Computed values

formula & system & functional & remark & Ga 2p binding energy relative to the average for gallium in the defect-free film [eV] \\
\hline
amorphous InGaZnO4 (a-InGaZnO4) & Ga atom (neighbours O at 1.82, 1.85, 1.85 and 1.88 Å; nearest metal Zn at 2.82 Å), melt-quench model no. 6, without defects & LAK ΔSCF on r²SCAN geometries & not checked against measurements; a learned potential made the glass & 0.17 \\